Calculated properties

Q: What does DFT-HSE06 give for a titanium-for-indium substitution (site 1 of 3) in In<sub>7</sub>Te<sub>10</sub> [R32] (1 of 14 replaced)?
A: The calculated energy separation between the highest filled and lowest empty states is 1.356 eV, the total magnetic moment per cell is 1 Bohr magnetons and the highest spin moment of any atom is 0.952 Bohr magnetons.

Q: What does DFT-PBEsol give for a zinc-for-gallium substitution (site 4 of 5) in Ga<sub>5</sub>AlNP<sub>5</sub> [Pm] (1 of 10 replaced)?
A: The calculated energy separation between the highest filled and lowest empty states is 0.000 eV.

Task: estimate the DFT-PBEsol result for LaAuPb [Cmc21].
Answer: calculated energy separation between the highest filled and lowest empty states 0.000 eV

Task: estimate the DFT-r2SCAN result for BaAgBi [P6<sub>3</sub>/mmc].
Answer: calculated energy separation between the highest filled and lowest empty states 0.000 eV

Task: estimate the DD-r²SCANH result for a neutral vacancy on the hydrogen sublattice (site 2 of 2) in GdH<sub>2</sub>O<sub>2</sub>Cl [P2<sub>1</sub>/m] (cell size N<sub>atoms</sub> = 24).
Answer: calculated energy separation between the highest filled and lowest empty states 3.935 eV, total magnetic moment per cell 29 Bohr magnetons and highest spin moment of any atom 6.968 Bohr magnetons

Q: What does DD-RSH-CAM give for a neutral vacancy on the chromium sublattice in 2H-chromium disulfide (cell size N<sub>atoms</sub> = 24) (remark: doubtful: the moment doesn't fit the electron count, so bands are partly filled on this k-mesh)?
A: The calculated energy separation between the highest filled and lowest empty states is 0.000 eV, the total magnetic moment per cell is 3.5 Bohr magnetons and the highest spin moment of any atom is 2.907 Bohr magnetons.

Q: What does MS-B86bl give for an antimony-for-tellurium substitution (site 1 of 3) in Hg<sub>6</sub>SSe<sub>2</sub>Te<sub>3</sub> [P1] (1 of 9 replaced)?
A: The calculated energy separation between the highest filled and lowest empty states is 0.000 eV.

Q: What does DFT (LDA) give for Bi10Se3 [R-3m]?
A: The calculated energy separation between the highest filled and lowest empty states is 0.000 eV.

Task: estimate the r²SCAN+D3(BJ) result for a germanium-for-aluminum substitution (site 2 of 2) in Ga<sub>4</sub>Al<sub>4</sub>PAs<sub>7</sub> [R3] (1 of 8 replaced).
Answer: calculated energy separation between the highest filled and lowest empty states 0.000 eV

Task: estimate the DD-RSH-CAM result for a hafnium-for-tantalum substitution in K<sub>2</sub>TaNbO<sub>6</sub> [Cm] (1 of 4 replaced).
Answer: calculated energy separation between the highest filled and lowest empty states 0.000 eV and highest spin moment of any atom 0.122 Bohr magnetons

Task: estimate the WC result for a neutral native silicon interstitial in SnSi<sub>11</sub> [P31m] (cell size N<sub>atoms</sub> = 36).
Answer: calculated energy separation between the highest filled and lowest empty states 0.000 eV

Task: estimate the DFT-HSE06 result for a sodium-for-niobium substitution in palmierite-type Ba<sub>3</sub>Nb<sub>2</sub>O<sub>8</sub> (1 of 4 replaced).
Answer: calculated energy separation between the highest filled and lowest empty states 1.905 eV, total magnetic moment per cell 4 Bohr magnetons and highest spin moment of any atom 0.868 Bohr magnetons

Q: What does DFT-PBEsol give for a neutral vacancy on the germanium sublattice (site 1 of 2) in Ge<sub>4</sub>HfSnO<sub>8</sub> [P2/m] (cell size N<sub>atoms</sub> = 42)?
A: The calculated energy separation between the highest filled and lowest empty states is 0.330 eV.

Q: What does SCAN0 give for Cu substituting for Ni in Ra2IrNiO6 [Fm-3m] (1 in 4) (remark: doubtful: the cell's symmetry or starting geometry may have kept it from a lower structure)?
A: The calculated energy separation between the highest filled and lowest empty states is 0.000 eV.

Task: estimate the DFT-HSE06 result for a neutral gallium antisite on the antimony site (next to 1 Ga and 3 In) in In<sub>3</sub>Ga<sub>3</sub>As<sub>4</sub>Sb<sub>2</sub> [Pm] (cell size N<sub>atoms</sub> = 24).
Answer: calculated energy separation between the highest filled and lowest empty states 0.000 eV

Q: What does rVV10 give for TiSn<sub>3</sub>S<sub>2</sub>Se<sub>6</sub> [P3m1]?
A: The calculated energy separation between the highest filled and lowest empty states is 0.050 eV.

Q: What does optB86b-vdW give for a tin-for-sulfur substitution in stannite CZGeS [I-42m] (1 of 16 replaced)?
A: The calculated energy separation between the highest filled and lowest empty states is 0.000 eV.

Q: What does DD-RSH-CAM give for a neutral vacancy on the chlorine sublattice (4-fold site) in KGeCl<sub>3</sub> (potassium trichlorogermanate) [P-1] (cell size N<sub>atoms</sub> = 30)?
A: The calculated energy separation between the highest filled and lowest empty states is 3.061 eV, the total magnetic moment per cell is 1 Bohr magnetons and the highest spin moment of any atom is 0.224 Bohr magnetons.

Task: estimate the HSE06+D3(BJ) result for Cu<sub>2</sub>As<sub>2</sub>ClF<sub>9</sub> [P1] (middle dopant pair) (remark: not the ground state).
Answer: calculated energy separation between the highest filled and lowest empty states 3.473 eV, total magnetic moment per cell 4 Bohr magnetons and highest spin moment of any atom 0.840 Bohr magnetons

Task: estimate the PBE0-1/3 result for Na substituting for Zn in rock-salt ZnO [Fm-3m] (1 in 27).
Answer: calculated energy separation between the highest filled and lowest empty states 0.000 eV and highest spin moment of any atom 0.119 Bohr magnetons

Task: estimate the DFT-HSE06 result for W substituting for Cu in chalcostibite CuSbS2 [Pnma] (1 in 8) (remark: doubtful: the k-points may have missed a band edge, or a crossing of bands).
Answer: calculated energy separation between the highest filled and lowest empty states 0.192 eV

Q: What does DFT-PBEsol give for Be substituting for Si (site 4 of 8) in 24R-SiC [R3m] (3.12% Be)?
A: The calculated energy separation between the highest filled and lowest empty states is 0.000 eV.

Task: estimate the B3PW91 result for a neutral In vacancy (site 2 of 2) in In2GaAl3N6 [Pm] (24-atom cell).
Answer: calculated energy separation between the highest filled and lowest empty states 1.175 eV, total magnetic moment per cell 3 Bohr magnetons and highest spin moment of any atom 0.576 Bohr magnetons

Task: estimate the DSH result for a neutral magnesium antisite on the indium site (site 2 of 2) in MgIn<sub>2</sub>SnO<sub>6</sub> [R3] (cell size N<sub>atoms</sub> = 40).
Answer: calculated energy separation between the highest filled and lowest empty states 0.000 eV, total magnetic moment per cell 1 Bohr magnetons and highest spin moment of any atom 0.150 Bohr magnetons

Q: What does PBEsol+D3(BJ) give for In<sub>2</sub>Ga<sub>6</sub>AsSe<sub>7</sub> [P1] (widely separated impurity pair)?
A: The calculated energy separation between the highest filled and lowest empty states is 0.000 eV.

Q: What does DFT-HSE06 give for an aluminum-for-tin substitution (site 1 of 3) in Sn<sub>3</sub>Ge<sub>11</sub>Si<sub>2</sub> [P3m1] (1 of 9 replaced)?
A: The calculated energy separation between the highest filled and lowest empty states is 0.000 eV.

Q: What does N12 give for an iron-for-ruthenium substitution in RuCuAl [F-43m] (1 of 8 replaced) (remark: doubtful: the moment doesn't fit the electron count, so bands are partly filled on this k-mesh)?
A: The calculated energy separation between the highest filled and lowest empty states is 0.000 eV.

Task: estimate the DFT-r2SCAN result for a neutral vacancy on the tin sublattice in SrSnS<sub>2</sub> [Pmn2<sub>1</sub>] (cell size N<sub>atoms</sub> = 32).
Answer: calculated energy separation between the highest filled and lowest empty states 0.283 eV

Q: What does DFT-HSE06 give for neutral interstitial oxygen in YPd<sub>3</sub>Se<sub>4</sub> [Pm-3n] (cell size N<sub>atoms</sub> = 32) (remark: doubtful: the moment doesn't fit the electron count, so bands are partly filled on this k-mesh)?
A: The calculated energy separation between the highest filled and lowest empty states is 0.000 eV, the total magnetic moment per cell is 1.25 Bohr magnetons and the highest spin moment of any atom is 0.766 Bohr magnetons.

Q: What does DFT-HSE06 give for a neutral vacancy on the fluorine sublattice in Fr<sub>3</sub>IrF<sub>6</sub> [Fm-3m] (cell size N<sub>atoms</sub> = 30)?
A: The calculated energy separation between the highest filled and lowest empty states is 2.295 eV and the total magnetic moment per cell is 1 Bohr magnetons.

Q: What does DFT-PBEsol give for a manganese-for-silicon substitution in B20 cobalt monosilicide [P2<sub>1</sub>3] (1 of 16 replaced) (remark: doubtful: the moment doesn't fit the electron count, so bands are partly filled on this k-mesh)?
A: The calculated energy separation between the highest filled and lowest empty states is 0.000 eV.

Q: What does r²SCAN+SOC give for In substituting for Hg (site 8 of 8) in Cd2Hg8S5Se5 [Cm] (1 in 16)?
A: The calculated energy separation between the highest filled and lowest empty states is 0.000 eV.